Simulation summary

Within r2SCAN, Co7Ni3 (space group Amm2) is found to have a largest atomic magnetic moment of 2.02 μB, a magnetization of 1.64 T, an absolute value of the spin polarization at E_F of 65 % and an energy gain of the FM state over the most stable alternative spin configuration of 60 meV per magnetic atom. Within r²SCAN+rVV10, ordered Ga0.5Al0.5Sb (space group R3m) is found to have a shear modulus G of 33 GPa and a tensile modulus of 84 GPa. Within ensemble Monte Carlo (on r²SCAN's valleys corrected by HSE06), Li2SnN2 (space group P-3m1) is found to have a mean electron velocity over the first 50 nm of travel (E = 300 kV/cm) of 2.51 10⁷ cm/s and a v_drift (electrons, F = 300 kV/cm) of 2.42 10⁷ cm/s. AgMn4Se8 (space group F-43m) was studied in Boltzmann equation in r²SCAN, where its mean relative phonon linewidth at 300 K (r2SCAN) equals 1.4 %. Within r2SCAN, CaNi4In6 (space group P-6m2) is found to have a ΔH_f of -0.23 eV/atom. Ba5ScO6 (space group C2/m) was studied in r2SCAN, where its magnetic moment equals 0.00 Bohr magnetons per atom. Within Allen and Dynes's formula (on r²SCAN's linear response, with PBEsol's spin-orbit correction), Pb3As2 (space group R-3m) is found to have an anisotropic Eliashberg Tc with the r2SCAN functional (incl. SOC correction, if any) of 0.8 K, a superconducting critical temperature T_c from the isotropic Eliashberg equations of 0.8 K and a ξ_clean (r²SCAN, incl. spin-orbit coupling correction, if any) of 549 nm. Within Boltzmann equation in r²SCAN+U, ScMoO2 (space group C2/c) is found to have a mean fractional phonon linewidth ⟨Γ/ω⟩ at T = 300 K from r²SCAN+U of 1.0 %. Within derived from AMSET without the carriers' screening of phonons (r²SCAN's bands fitted to HSE06's, with spin-orbit coupling), and from the phonons' Boltzmann equation (r²SCAN), K2ZrSe3 (space group Cmc21) is found to have a ZT_max (n-type, T = 600 K, κ_ph scaled from 300 K) of 0.417. Nb2InC MAX phase (space group P63/mmc) was studied in linear response in r²SCAN, where its e-ph coupling parameter λ from the r²SCAN meta-GGA equals 0.39. Gd2W4O15 (space group P21/c) was studied in r²SCAN+U+rVV10, where its V/N equals 15.9 A^3/atom. Within strained cells' levels (r²SCAN, without spin-orbit coupling), tetradymite-type Sb2Te2S (temperature: 600, bands: hse06, carriers: electrons, doping: 19) is found to have a deformation potential Ξ of the conduction band of 5.1 eV. Within r²SCANh, Cu2MgSiSe2S2 (space group C2) is found to have a theoretical smallest valence-to-conduction band separation at the same k-point of 2.53 eV, a theoretical electronic band gap E_g with SOC included of 2.50 eV, a ρ_calc of 4.12 g/cc and an E_hull (compound itself excluded from the hull) of 15 meV per atom. Sn2Sb2Te4S (space group P-3m1) was studied in r²SCANh, where its theoretical smallest valence-to-conduction band separation at the same k-point equals 0.64 eV, its ρ_calc equals 6.02 g/cc and its E_hull (compound itself excluded from the hull) equals 36 meV per atom. UPt6Cu (space group P4/mmm) was studied in r2SCAN, where its ρ_calc equals 18.99 g/cc, its E_hull (compound itself excluded from the hull) equals 6 meV per atom, its E_coh equals 5.94 eV/atom and its DOS(E_F) equals 0.83 per eV per atom. ScWN3 (space group R3c) was studied in r²SCAN, without spin-orbit coupling, over all directions, where its average electron effective mass equals 0.67 m0. Within r²SCAN+U, A-site-ordered perovskite YCu3Mn4O12 is found to have a bulk elastic modulus of 222 GPa. The (210) surface of Hg2Cd2TeSe3 (space group C2) was studied in r²SCAN+rVV10, where its E_surf equals 0.36 J/m2. LuMoO4 (space group C2/c) was studied in r²SCAN+U+rVV10 (remark: without LO-TO splitting), where its highest optical phonon frequency at Γ equals 813 cm⁻¹. Within a photodiode's simulation (drift-diffusion, with HSE06's gap and carriers and r²SCAN's spectrum), chalcopyrite magnesium silicon arsenide is found to have a bandwidth-efficiency product of 0.00 GHz. Within r2SCAN, Er2ZnGe3 (space group Pnma) (remark: 4f levels left out) is found to have a theoretical energy gap of 0.00 eV. Within linear response in r²SCAN, Ba2AuIn5 (space group Amm2) is found to have an electron-phonon coupling parameter λ_el-ph of 0.50. NiSnO3 (space group R-3) was studied in r²SCAN+U, where its theoretical smallest valence-to-conduction band separation at the same k-point equals 2.46 eV. Within r²SCAN+rVV10, with independent particles, chalcopyrite zinc tin arsenide (space group I-42d) (gap: own) is found to have a thickness needed to block 193 nm light to OD 3 of 47 nm, a film RI at 193 nm of 1.29 and an Im(ñ) of the film at 193 nm of 2.36. Cs2Mg3SnP4 (space group Cm) was studied in HSEsol, where its clamped-ion dielectric permittivity ε(∞) equals 6.52, its frequency of the lowest Γ-point optical mode equals 45 cm⁻¹ and its maximum phonon frequency ω_max at Γ (with NAC) equals 389 cm⁻¹. gadolinium pyrosilicate (Gd2Si2O7) (space group P21/c) was studied in r2SCAN, where its mean free path above which phonons carry half of the heat at 300 K (Boltzmann transport, r²SCAN) equals 21.7 nm and its fractional four-phonon contribution to the inverse lifetime of heat-carrying phonons at 300 K from Boltzmann transport theory at the r2SCAN level equals 6.7 %. Within HSE06, AgMg2AlSe4 (space group I-42m) is found to have a theoretical energy gap of 2.84 eV. Within r2SCAN, Zr6P2N (space group P-62m) is found to have a ΔH_f of -0.94 eV/atom. Within r2SCAN, Fe5Ge (space group P-3m1) is found to have a ρ_calc of 8.14 g/cc, an E_hull (compound itself excluded from the hull) of 7 meV per atom, an E_coh of 4.59 eV/atom and a DOS(E_F) of 0.59 per eV per atom. Within r²SCAN+rVV10, NaErTi2O6 (space group Pmc21) is found to have a hydrostatic piezoelectric strain constant of 14.6 pC/N, an algebraically smallest principal piezoelectric strain constant under a polar-axis field of -2.35 pC/N, a largest shear component of the piezoelectric tensor d_ij of 43.7 pC/N and a maximum thickness-shear electromechanical coupling coefficient k² of 26.1 %. CaCuMg30O32 (space group P4/mmm) was studied in r²SCAN+U, where its ρ_calc equals 3.69 g/cc and its E_hull (compound itself excluded from the hull) equals 20 meV per atom. NbW4 (space group C2/m) was studied in r2SCAN, where its V/N equals 16.2 A^3/atom.